* Sc$_{2}$TaNbO$_{8}$ (#21): HSEsol (remark: doubtful: it includes the strain energy of another functional's geometry) energy of mixing from ScTaO4 and ScNbO4 in the I-4m2 structure 0.463 meV/atom